With r2SCAN meta-GGA, we obtain for BaHo2CuO5 in Pnma (remark: in its own antiferromagnetic order; 4f moments left out) a magnetic moment per atom of 0.00 μB/atom.
With DFT-LDA, we obtain for CuSO4 in Pnma, No. 62 (remark: in its own antiferromagnetic order) a magnetic moment per atom of 0.00 μB/atom.